Crystal, Symmetry, Theory, Bulk resistivity times mean free path along the axis where the product is largest [×10⁻¹⁶ Ω m²]
hexagonal DyNi4B, P6/mmm, r2SCAN meta-GGA, 26.0
hexagonal HfMnB4, P6/mmm, r2SCAN meta-GGA, 51.5